Calculated properties

Calculations on an anatase cell of 12 TiO2 units with Ga occupying 3 of the Ti sites and 1 of the interstitial sites (lowest in energy of the arrangements tried, cell shape and volume relaxed, space group P1, parent anatase cell axes with a ≤ b) with PBEsol (remark: not checked against measurements) yield a length of lattice vector a of 3.815 angstrom, a lattice parameter b of 3.823 angstrom, a lattice parameter c of 9.540 angstrom, a V/Z of 34.78 Å³ and a largest departure of a unit-cell angle from 90° of 0.2 °. Calculations on the reaction Mo(CH2CHCH2)Cp(CO)2* + H* → Mo(CH2CHCH2)(CO)2* + CpH* on Mo(321) with RPBE//rev-vdW-DF2 (remark: the barrier may be far too high, as the path may not begin at the reactant's lowest pose; only an estimate, as no saddle converged) yield an activation energy relative to the separately adsorbed reactants of 2.12 eV. Calculations on gaseous PCl2 (name: phosphorus dichloride) with ωB97M-V//ωB97X-D3(BJ) yield a P 3p AO contribution to the ionized MO (vertical ionization) of 71 %, a Cl 3p AO contribution to the ionized MO (vertical ionization) of 27 % and a r_rms of the orbital vacated on vertical ionisation of 1.7 angstrom. Calculations on the band of the bend of OH bonded to two Al (the highest in wavenumber of 4 such; one mode per cell) at the reacting site before the step O-H* + SiMe3Cl → O-SiMe3* + HCl on hydroxylated α-Al2O3(0001) surface with 15.3 bridging OH groups per nm² (cell covering 1.4 square nanometres) with rev-vdW-DF2 (remark: such values missed their lab check in r2SCAN+rVV10) yield a wave number (harmonic) of 960 1/cm. With r²SCAN+rVV10, we obtain for w-Al0.75Sc0.25N with 6.25% Zr and 2.08% compensating vacancies on the cation sublattice (0 GPa, one Al32Sc12Zr3N48 quasirandom supercell, spatially uniform +P to −P switching through P6_3/mmc) an average anion displacement during polarization switching, measured against the cations of 0.960 angstrom and an effective anion charge averaged over the switching path of -3.02 e. With rev-vdW-DF2//r²SCAN+rVV10, we obtain for the reaction Y(C2H5)2* + F* → Y vacancy + YF(C2H5)2(g) at a top Y atom (originally bonded to 8 F) on YF3 surface with (010) orientation (simulation cell with a 1.66 nm² cross-section parallel to the surface) (remark: not checked against measurements) an E_des(etch product) of 5.13 eV. With r²SCAN + transition-state theory, we obtain for O vacancy in a-InGaZnO4 (quench rate 3 K/ps) (model 3 (168 atoms/cell)) (remark: a learned potential made the glass; not checked against measurements) an Ea from an Arrhenius fit of the defect diffusivity over 100–400 °C, charge state +2 of 1.18 eV and a base-10 logarithm of the diffusivity prefactor D0 in cm²/s in the +2 charge state, 100–400 °C of -1.8. With r²SCAN+rVV10, we obtain for Al(iBu)3 adsorbed on bare Cu(111) (coverage 0.67 per nm², intact) a net Bader charge of the adsorbate of 0.01 e and a work function change upon adsorption of -0.44 eV. With r²SCAN-D4//ωB97X-D3(BJ), we obtain for gaseous Si(NMe2)(OMe)2 (name: (dimethylamido)dimethoxosilicon) (remark: not checked against measurements) a vertical ionization energy of 7.09 eV, an adiabatic IP of 5.76 eV, an E(neutral) − E(anion) with both at the neutral equilibrium geometry of 0.26 eV, an electron affinity E(optimized neutral) − E(optimized anion) of 1.10 eV and an anion VDE of 1.90 eV. With r²SCAN+rVV10, we obtain for the etch step *Co + *I → CoI(g) (the Co is an adatom, and takes I from the terrace) on (0001) surface of cobalt carrying 1.2 I per nm² on the terrace (simulation cell with a 0.84 nm² cross-section parallel to the surface) a Co-I separation at the saddle point (bond formed in the reaction) of 3.31 angstrom, a Co–I distance at the saddle point, shorter of two bonds broken by the reaction of 2.69 angstrom, a Co–I distance at the saddle point, longer of two bonds broken by the reaction of 2.69 angstrom and a lower limit of the imaginary vibrational frequency at the transition state of 42 1/cm. With scalar-relativistic Hartree-Fock, we obtain for an isolated neutral Pd–Pt atom pair (zero of energy at infinitely separated atoms, lowest electronic state obtained) (remark: not checked against measurements) an E_int at R = 0.9 Å of 433.4 eV and an E_int at R = 1 Å of 265.5 eV. Calculations on the gas-phase oxidative addition WCp2 + HCl → WHCp2Cl with PW6B95-D3(BJ)//ωB97X-D3(BJ) (remark: the same calculation in ωB97M-V missed its lab check on activation energies; strong spin-orbit coupling is left out) yield a Δ‡H at 298 K (triplet PES, referenced to separated reactants) of -21.0 kJ/mol. Calculations on (Zn, Zr)-codoped w-AlN with Zn on 4.17% and Zr on 4.17% of cation sites (fully relaxed Al44Zn2Zr2N48 supercell, one special quasi-random structure) with PBEsol (remark: the same calculation in r2SCAN+rVV10 missed its lab check) yield an ε∞ perpendicular to c of 4.80 and an out-of-plane optical dielectric constant (parallel to c) of 5.07. Calculations on the reaction Si-C + H2 → Si-H + H-C of one molecule with one Si-C bond in organosilicate glass (SiCOH) with CH2 as a quarter of its bridges (modelled as Si32C16O48H32) (at one 1.87 Å bond picked as typical, with the attacked Si bonded to 1 O and 3 C, and the leaving C to 2 H and 2 Si at angles of 109°, 110° and 116° to the bond, with the molecule beside it, before it reacts) with r²SCAN+rVV10 (remark: the glass is a bond-switching model) yield a d(Si–C) between the attacked and leaving atoms of 1.87 angstrom, an internuclear distance r between the target silicon and the molecule's hydrogen atom that attacks it of 5.67 angstrom, a H···H distance (attacking atom of the molecule to transferred atom) of 0.74 angstrom and a leaving C–transferred H separation of 4.88 angstrom. With PBEsol on rescaled r²SCAN geometries, we obtain for a freestanding 1.17 nm thick membrane with (11-20) surface orientation, made of hexagonal TaN [P-6m2] (thickness 8 ML, temperature 300 K, current direction [1-100]) (remark: not checked against measurements; functionals differ widely on its moments) a ballistic electrical conductance per unit transverse length of 4.28 G₀/nm, a ballistic Landauer conductance per cross-sectional area G/A of 0.284 ×10¹⁵ S/m², an area-normalized ballistic conductance relative to bulk of 6.12, a conductivity relative to bulk at the same constant relaxation time of 3.49 and a majority-spin fraction of the ballistic conductance of 58 %. With HSE06 (relaxed in HSE06) + transition-state theory with r²SCAN prefactors, we obtain for hydrogen interstitial (H_i) in a-In-Ga-Zn-O with In:Ga:Zn = 4:2:3 (model 5 (168 atoms/cell)) (remark: a learned potential made the glass; the activation energy is too high, to judge by measurements; the highest saddle's energy is only estimated) a lg(D / cm² s⁻¹) at 100 °C for q = +1 of -20.2, a lg(D / cm² s⁻¹) at 200 °C for q = +1 of -16.0, a lg(D / cm² s⁻¹) at 300 °C for q = +1 of -13.2 and a lg(D / cm² s⁻¹) at 400 °C for q = +1 of -11.2. Calculations on an O atom (bonded to C and Zn; one of 4 alike) of gaseous bis(acetylacetonato)zinc (Zn(acac)2) (isolated molecule) with r²SCAN ΔSCF on r²SCAN+rVV10 geometries (remark: its lab check passed, but lacked some of these elements) yield an O 1s binding energy (referenced to the vacuum level, calibrated to one measured line) of 537.15 eV, an oxygen 1s core-electron binding energy shift (ΔCEBE) from O bonded to 2 H in gaseous H2O of -2.75 eV, an initial-state component of the O 1s binding energy shift with respect to O coordinated by 2 H atoms in gaseous H2O of -0.22 eV and a final-state component ΔE_final of the O 1s shift from O bonded to 2 H in H2O gas of -2.53 eV. With PBE0-D3(BJ) on r²SCAN+rVV10 geometries, we obtain for one Kr atom in compacted amorphous SiO2 (most stable site in a single supercell, center 2.73 Å from the nearest unperturbed host atom, shortest guest–host distance d(Kr–O) = 2.93 Å) (remark: not checked against measurements; the glass is a bond-switching model) a solution energy (relative to the free gas, negative if bound) of 0.29 eV. Calculations on Cu substituting for one Al atom at a depth of 2.1 Å in Al/Ru-terminated RuAl(110) with r²SCAN+rVV10 on rescaled rev-vdW-DF2 geometries (remark: the same calculation in rev-vdW-DF2 missed its lab check on pure metals; the slab may have a lower magnetic state) yield a reaction energy ΔE for host + Cu(s) → Cu-substituted host + Al(s) of 2.39 eV and a segregation energy relative to the equivalent site 4.2 Å below the surface (negative if this site is favored) of 0.04 eV. Calculations on the reaction HfCp(NMe2)3 → C11H22HfN3* + H* (by C-H scission; HfCp(NMe2)3 = (cyclopentadienyl)tris(dimethylamido)hafnium) at a full inhibitor layer of methanethiol (bound by MeSH → CH3S* + ½ H2; 8.1 per nm²), less one molecule per cell, on clean (110) facet of W (lateral cell area 1.48 nm², under 10 Pa of gas) with transition-state theory on rev-vdW-DF2//r²SCAN+rVV10 (remark: not checked against measurements; an unconfirmed saddle; the reference layer relaxed to a lower form; with estimated vibrations) yield a decadic logarithm of the reaction probability per incident molecule at 250 °C of -27.4. Calculations on O at an interstitial site in amorphous In-Ga oxide (In:Ga = 3:1 at. ratio) (peroxo site (q = 0 geometry), O(1)–In 2.20/2.24 Å, O(2)–Ga 1.89 Å, O(2)–In 2.14 Å) with HSE06 (remark: a learned potential made the glass; not checked against measurements, and a related check on crystals missed; a single hole may be bound too weakly; one site in one model) yield an effective correlation energy U of -0.51 eV. Calculations on the gas-phase ligand exchange Ga(CH3)3 + SiH2Cl2 → GaH(CH3)2 + SiHCl2CH3 with PW6B95-D3(BJ)//ωB97X-D3(BJ) (remark: not checked against measurements) yield a ΔH‡ (298 K, singlet path, vs. separated reactants) of 77.2 kJ/mol. Calculations on Cl substituting for C adjacent to P substituting for C in 4H-SiC [P63mc] (4H polytype, charge -1, C1 symmetry, atom: the defect's P, with 4 Si as neighbours) with r2SCAN yield a maximum eigenvalue of the atom's 3×3 on-site Hessian block (all other atoms frozen) of 31.6 eV/Å², an intermediate principal value of the onsite force-constant tensor Φii (all other atoms clamped) of 28.4 eV/Å² and a smallest eigenvalue of the on-site force-constant matrix with all other atoms held fixed of 20.5 eV/Å². Calculations on Rh(111)/Ru(0001) (coherent interface, interfacial solute: B) (area per solute 0.75 nm², surface cell ratio 1:1, relative rotation 0°, residual Ru strain -0.6% / -0.6%) with r2SCAN (remark: not checked against measurements; an idealized interface, with no sites tried inside the Ru; the host has moments that may be an artifact; the conductor would break within itself first) yield a free-surface segregation energy from an interstitial site in bulk Rh (negative if bound) (solute on the Ru fracture surface) of 0.08 eV. With r²SCAN on r²SCAN+rVV10 geometries, we obtain for a surface Ru atom (bonded to 9 Ru, and to F of the adsorbate; level with the adsorbate-free surface's top heavy atom) beside adsorbed atomic F on Ru(0001)-(1×1)-H with H in all fcc hollows (at a coverage of 0.99/nm²) (remark: at best metastable, as a reacted form is lower) a Q_Bader of Ru (ground state) of 0.44 e and a QTAIM charge of Ru in the presence of the core hole, including the hole's charge of 0.11 e. Calculations on the decomposition SiCl2I2* → SiClI2* + Cl* over Si-terminated PtSi(011), indexed with b < a < c with RPBE//rev-vdW-DF2 (remark: further bonds break past the saddle) yield a transition-state energy referenced to the vapour-phase reactant of 0.85 eV. With ωB97M(2)//PBE0-D3(BJ), we obtain for the gas-phase reaction AlMe2(NEt2) → AlMe2(NHEt) + C2H4 (remark: not checked against measurements) an enthalpy of activation at 298 K (one step) of 293.2 kJ/mol. Calculations on the aqueous cleavage of the Si-O bond of Si(OSi(OH)3)2(OH)-OSi(OH)3 (a cluster model of SiO2) by OH⁻ (3 additional explicit H₂O, etchant at 1 mol L⁻¹, alternative pathway (associative) rather than the lowest found) with r²SCAN-D4/SMD//B3LYP-D4 (remark: this method missed its lab check) yield a Gibbs free energy barrier at 25 °C (largest rise from the reactants or any preceding minimum) of 72.2 kJ/mol. With G0W0@r²SCAN + r²SCAN relaxation energies, we obtain for Sn on Cu's site in Cu2O [Pn-3m] (remark: spin-orbit coupling matters here, and is left out; a charge may not be stable; the carriers probably lie mostly on the host's atoms; not converged with the cell's size; not checked against measurements) a (−/0) acceptor level above the valence band of 1.63 eV. Calculations on an O atom (in CH3O3S; bonded to S) of reacted MeSO3H (split into CH3O3S (on Hf) and H (on O)) on a-HfO2 functionalized with OH at 6.7 groups/nm² (at a coverage of 0.84/nm²) with HSE06 ΔSCF on r²SCAN+rVV10 geometries (remark: its lab check passed, but had no case like this; one small patch, and a learned potential made the glass; other products may be lower) yield a binding energy Eb of the oxygen 1s level with respect to the vacuum level of the surface without adsorbates (calibrated to one measured line) of 536.22 eV and an O 1s BE shift from the substrate signal of 1.87 eV. With B3LYP-D4/C-PCM with no outer waters, we obtain for aqueous [Hf(O2)(OH)3(H2O)2]⁻ (distorted pentagonal bipyramidal, singlet, ligand bound by 2 O; ligand, in any protonation state: peroxide) an O–H distance for the bond involving the most positive hydrogen atom of 0.971 angstrom, a zero-point vibrational energy of 233.6 kJ/mol and a CN(Hf) of 7. With r²SCAN molecular dynamics, we obtain for the recoil ejection of SiF3 from the surface of (100)-oriented Si (2×1 reconstruction, starting termination of one H per dimer atom, subsequent HF uptake of 2.5 nm⁻²) (whole SiF3 group kicked along the outward surface normal, 1 Si–Si bond to the surface, group's Si atom 0.93 Å below the topmost atom, 1.18 nm² cell, 0 K) (remark: this method missed its lab check on differences between elements' cohesive energies; the threshold for a recoil of one of its atoms alone could be quite different) a threshold recoil energy of 3.98 eV and a ratio of the recoil energy threshold to the removal energy with atoms held fixed of 1.39.